Calculated properties

1. CsSrCuI$_{4}$ (space group No. 11): r²SCAN+rVV10 mean Bader basin volume (Cs) 40.6 Å³, mean Bader basin volume (Sr) 20.9 Å³, mean Bader basin volume (Cu) 15.9 Å³, mean Bader basin volume (I) 49.6 Å³
2. La$_{2}$SnI$_{2}$ (space group No. 164): r²SCAN+rVV10 shifted to the HSE06 gap refractive index at long wavelengths 3.56, electronic permittivity 12.7, refractive index at 589 nm 2.35, birefringence at long wavelengths 0.906, birefringence at 589 nm 1.188, onset of direct absorption at 1 per μm 0.66 eV
3. Bi$_{2}$NiPdO$_{6}$ (space group No. 14): r²SCAN+U calculated least direct gap 0.98 eV, calculated band gap with spin-orbit coupling 0.94 eV
4. RbHoSnI$_{6}$ (space group No. 149): r²SCAN+rVV10 volume 46 Å³/atom